Calculated properties

Q: What does TM give for InAg2ScO4 [P-3m1, #164] (remark: doubtful: it includes the strain energy of another functional's geometry)?
A: The E_form is -1.71 eV per atom.

Task: estimate the TM result for neutral nitrogen at an interstitial site (N_i) in AlIn2Mg9 [P4/mmm, #123] (supercell of 48 atoms).
Answer: near-Fermi-level density of states (DOS, window half-width ≈ 0.4 eV) 0.413 states/eV per atom

Q: What does DFT (PBEsol) give for Ge2SnSiO8 [P-1]?
A: The CBM effective mass is 0.25 m_e.

Q: What does DFT (r2SCAN) give for substitutional silver on the iridium site (Ag_Ir) in CuIr2Mg3 [C2/m, #12] (1 out of 8)?
A: The ΔE_sub is 0.46 eV.